HgGa4As4S (space group R3m) by PBEsol (remark: without LO-TO splitting) → highest zone-center phonon frequency 347 cm-1